DFT results

When the gas-phase protolysis MoH2Cp2 + HBr → MoHCp2Br + H2 is calculated with ωB97M-V//ωB97X-D3(BJ), the Eckart κ(T) for the highest transition state at T = 100 °C is 1.3, the Eckart κ(T) for the highest transition state at T = 200 °C is 1.2, the Eckart κ(T) for the highest transition state at T = 300 °C is 1.1 and the Eckart κ(T) for the highest transition state at T = 400 °C is 1.1.
We ran ωB97M-V//ωB97X-D3(BJ) on the gas-phase formation of Ru(NH<sub>2</sub>)<sub>2</sub>Cl<sub>2</sub> and HCl from Ru(NH<sub>2</sub>)Cl<sub>3</sub> and NH<sub>3</sub> by protonolysis and found that its Eckart κ(T) for the highest transition state at T = 100 °C is 1, its Eckart κ(T) for the highest transition state at T = 200 °C is 1, its Eckart κ(T) for the highest transition state at T = 300 °C is 1 and its Eckart κ(T) for the highest transition state at T = 400 °C is 1.
When the gas-phase ligand exchange B(CH3)3 + SiH3N(CH3)2 → B(CH3)2(N(CH3)2) + SiH3CH3 is calculated with ωB97M-V//ωB97X-D3(BJ), the Eckart κ(T) for the highest transition state at T = 100 °C is 1.1, the Eckart κ(T) for the highest transition state at T = 200 °C is 1.1, the Eckart κ(T) for the highest transition state at T = 300 °C is 1 and the Eckart κ(T) for the highest transition state at T = 400 °C is 1.
When the bimolecular gas-phase abstraction step H + RuH<sub>2</sub>(PF<sub>3</sub>)<sub>4</sub> → RuH(PF<sub>3</sub>)<sub>4</sub> + H<sub>2</sub> is calculated with ωB97M-V//ωB97X-D3(BJ), the Eckart κ(T) for the highest transition state at T = 100 °C is 1.1, the Eckart κ(T) for the highest transition state at T = 200 °C is 1.1, the Eckart κ(T) for the highest transition state at T = 300 °C is 1.1 and the Eckart κ(T) for the highest transition state at T = 400 °C is 1.
When gas-phase abstraction from SnCl<sub>4</sub> by SiCl<sub>3</sub> to form SnCl<sub>3</sub> and SiCl<sub>4</sub> is calculated with ωB97M-V//ωB97X-D3(BJ), the Eckart κ(T) for the highest transition state at T = 100 °C is 1.1, the Eckart κ(T) for the highest transition state at T = 200 °C is 1, the Eckart κ(T) for the highest transition state at T = 300 °C is 1 and the Eckart κ(T) for the highest transition state at T = 400 °C is 1.
We ran ωB97M-V//ωB97X-D3(BJ) on the protolysis SiH<sub>3</sub>N(CH<sub>3</sub>)<sub>2</sub> + H<sub>2</sub>O<sub>2</sub> → SiH<sub>2</sub>(N(CH<sub>3</sub>)<sub>2</sub>)(OOH) + H<sub>2</sub> (gas phase) and found that its Eckart κ(T) for the highest transition state at T = 100 °C is 2.9, its Eckart κ(T) for the highest transition state at T = 200 °C is 1.9, its Eckart κ(T) for the highest transition state at T = 300 °C is 1.5 and its Eckart κ(T) for the highest transition state at T = 400 °C is 1.3.
We ran ωB97M-V//ωB97X-D3(BJ) on the gas-phase oxidative addition Ru(Me-amd)2(CO) + CH3CH2I → Ru(Me-amd)2(C2H5)I(CO) (Me-amd: N,N'-dimethylacetamidinate) and found that its Eckart κ(T) for the highest transition state at T = 100 °C is 1.1, its Eckart κ(T) for the highest transition state at T = 200 °C is 1, its Eckart κ(T) for the highest transition state at T = 300 °C is 1 and its Eckart κ(T) for the highest transition state at T = 400 °C is 1.
When the gas-phase oxidative addition Pt(CH3)2 + PH3 → PtH(CH3)2(PH2) is calculated with ωB97M-V//ωB97X-D3(BJ), the tunneling factor κ from the Eckart model at 100 °C for the triplet pathway's highest transition state is 1, the tunneling factor κ from the Eckart model at 200 °C for the triplet pathway's highest transition state is 1, the tunneling factor κ from the Eckart model at 300 °C for the triplet pathway's highest transition state is 1 and the tunneling factor κ from the Eckart model at 400 °C for the triplet pathway's highest transition state is 1.
When the gas-phase formation of MoO<sub>2</sub>(PH<sub>2</sub>)Br and HBr from MoO<sub>2</sub>Br<sub>2</sub> and PH<sub>3</sub> by protonolysis is calculated with ωB97M-V//ωB97X-D3(BJ), the Eckart κ(T) for the highest transition state at T = 100 °C is 1.3, the Eckart κ(T) for the highest transition state at T = 200 °C is 1.2, the Eckart κ(T) for the highest transition state at T = 300 °C is 1.1 and the Eckart κ(T) for the highest transition state at T = 400 °C is 1.1.
We ran ωB97M-V//ωB97X-D3(BJ) on the gas-phase ligand exchange BBr3 + Al(N(CH3)2)3 → BBr2N(CH3)2 + Al(N(CH3)2)2Br and found that its Eckart κ(T) for the highest transition state at T = 100 °C is 1, its Eckart κ(T) for the highest transition state at T = 200 °C is 1, its Eckart κ(T) for the highest transition state at T = 300 °C is 1 and its Eckart κ(T) for the highest transition state at T = 400 °C is 1.
When the gas-phase oxidative addition PtCl2(CO) + Cl2 → PtCl4(CO) is calculated with ωB97M-V//ωB97X-D3(BJ) (remark: spin-contaminated), the Eckart κ(T) for the highest transition state at T = 100 °C is 1.1, the Eckart κ(T) for the highest transition state at T = 200 °C is 1.1, the Eckart κ(T) for the highest transition state at T = 300 °C is 1.1 and the Eckart κ(T) for the highest transition state at T = 400 °C is 1.
When the gas-phase abstraction SiH3N(CH3)2 + O → SiH3N(CH2)(CH3) + OH is calculated with ωB97M-V//ωB97X-D3(BJ), the Eckart κ(T) for the highest transition state at T = 100 °C is 1, the Eckart κ(T) for the highest transition state at T = 200 °C is 1, the Eckart κ(T) for the highest transition state at T = 300 °C is 1 and the Eckart κ(T) for the highest transition state at T = 400 °C is 1.
We ran ωB97M-V//ωB97X-D3(BJ) on the gas-phase Ir(C<sub>2</sub>H<sub>4</sub>)(acac) + CH<sub>3</sub>CH<sub>2</sub>I oxidative addition yielding Ir(C<sub>2</sub>H<sub>4</sub>)(C<sub>2</sub>H<sub>5</sub>)(acac)I (acac: acetylacetonate) and found that its Eckart κ(T) for the highest transition state at T = 100 °C is 1, its Eckart κ(T) for the highest transition state at T = 200 °C is 1, its Eckart κ(T) for the highest transition state at T = 300 °C is 1 and its Eckart κ(T) for the highest transition state at T = 400 °C is 1.
When the gas-phase abstraction ScCp2Cl + H → ScCp2 + HCl is calculated with ωB97M-V//ωB97X-D3(BJ), the Eckart κ(T) for the highest transition state at T = 100 °C is 1, the Eckart κ(T) for the highest transition state at T = 200 °C is 1, the Eckart κ(T) for the highest transition state at T = 300 °C is 1 and the Eckart κ(T) for the highest transition state at T = 400 °C is 1.
We ran ωB97M-V//ωB97X-D3(BJ) on the gas-phase reaction Hf(CH3O)(MeCp)2(CH3) + cyclo[OSiH2OSiH2OSiH2] → Hf(OSiH2OSiH2OSiH2(cyclo[C(CH3)CHCHCHCH]))(CH3O)(MeCp)(CH3) (second reactant: a molecular model of a siloxane ring of three Si; surface modeled: silica) and found that its Eckart κ(T) for the highest transition state at T = 100 °C is 1, its Eckart κ(T) for the highest transition state at T = 200 °C is 1, its Eckart κ(T) for the highest transition state at T = 300 °C is 1 and its Eckart κ(T) for the highest transition state at T = 400 °C is 1.
When the gas-phase protolysis Ru(C2H5)Cp(CO)2 + CH3CH2OH → Ru(CH3CH2O)Cp(CO)2 + C2H6 is calculated with ωB97M-V//ωB97X-D3(BJ), the Eckart κ(T) for the highest transition state at T = 100 °C is 2.2, the Eckart κ(T) for the highest transition state at T = 200 °C is 1.6, the Eckart κ(T) for the highest transition state at T = 300 °C is 1.4 and the Eckart κ(T) for the highest transition state at T = 400 °C is 1.2.
We ran ωB97M-V//ωB97X-D3(BJ) on the gas-phase protolysis Ti(CH3O)Cl3 + CH3OH → Ti(CH3O)2Cl2 + HCl and found that its Eckart κ(T) for the highest transition state at T = 100 °C is 1.4, its Eckart κ(T) for the highest transition state at T = 200 °C is 1.2, its Eckart κ(T) for the highest transition state at T = 300 °C is 1.2 and its Eckart κ(T) for the highest transition state at T = 400 °C is 1.1.
When the gas-phase protolysis Ir(CH2CHCHCH2)Cp + HI → Ir(CH2CHCHCH2)I + CpH is calculated with ωB97M-V//ωB97X-D3(BJ), the Eckart κ(T) for the highest transition state at T = 100 °C is 1, the Eckart κ(T) for the highest transition state at T = 200 °C is 1, the Eckart κ(T) for the highest transition state at T = 300 °C is 1 and the Eckart κ(T) for the highest transition state at T = 400 °C is 1.
When the gas-phase formation of W(NH<sub>2</sub>)<sub>3</sub>F<sub>3</sub> and HF from W(NH<sub>2</sub>)<sub>2</sub>F<sub>4</sub> and NH<sub>3</sub> by protonolysis is calculated with ωB97M-V//ωB97X-D3(BJ), the Eckart κ(T) for the highest transition state at T = 100 °C is 1, the Eckart κ(T) for the highest transition state at T = 200 °C is 1, the Eckart κ(T) for the highest transition state at T = 300 °C is 1 and the Eckart κ(T) for the highest transition state at T = 400 °C is 1.
When the vapor-phase conversion of WF<sub>6</sub> and In(CH<sub>3</sub>)<sub>3</sub> into W(CH<sub>3</sub>)F<sub>5</sub> and In(CH<sub>3</sub>)<sub>2</sub>F by exchange of ligands is calculated with ωB97M-V//ωB97X-D3(BJ) (ωB97X-V for some structures), the Eckart κ(T) for the highest transition state at T = 100 °C is 1, the Eckart κ(T) for the highest transition state at T = 200 °C is 1, the Eckart κ(T) for the highest transition state at T = 300 °C is 1 and the Eckart κ(T) for the highest transition state at T = 400 °C is 1.
When gas-phase abstraction from VCl<sub>4</sub> by CH<sub>3</sub> to form VCl<sub>3</sub> and CH<sub>3</sub>Cl is calculated with ωB97M-V//ωB97X-D3(BJ), the Eckart κ(T) for the highest transition state at T = 100 °C is 1.2, the Eckart κ(T) for the highest transition state at T = 200 °C is 1.1, the Eckart κ(T) for the highest transition state at T = 300 °C is 1.1 and the Eckart κ(T) for the highest transition state at T = 400 °C is 1.1.
We ran ωB97M-V//ωB97X-D3(BJ) on the gas-phase protolysis RhF6 + HCOOH → Rh(HCOO)F5 + HF and found that its Eckart κ(T) for the highest transition state at T = 100 °C is 1, its Eckart κ(T) for the highest transition state at T = 200 °C is 1, its Eckart κ(T) for the highest transition state at T = 300 °C is 1 and its Eckart κ(T) for the highest transition state at T = 400 °C is 1.
We ran ωB97M-V//ωB97X-D3(BJ) on the gas-phase formation of Re(NH<sub>2</sub>NH)Cl<sub>4</sub> and HCl from ReCl<sub>5</sub> and N<sub>2</sub>H<sub>4</sub> by protonolysis and found that its Eckart κ(T) for the highest transition state at T = 100 °C is 1, its Eckart κ(T) for the highest transition state at T = 200 °C is 1, its Eckart κ(T) for the highest transition state at T = 300 °C is 1 and its Eckart κ(T) for the highest transition state at T = 400 °C is 1.
We ran ωB97M-V//ωB97X-D3(BJ) on the gas-phase oxidative-addition pathway from CoH(PF<sub>3</sub>)<sub>3</sub> + CH<sub>4</sub> to CoH<sub>2</sub>(CH<sub>3</sub>)(PF<sub>3</sub>)<sub>3</sub> and found that its Eckart κ(T) for the highest transition state at T = 100 °C is 1.4, its Eckart κ(T) for the highest transition state at T = 200 °C is 1.2, its Eckart κ(T) for the highest transition state at T = 300 °C is 1.2 and its Eckart κ(T) for the highest transition state at T = 400 °C is 1.1.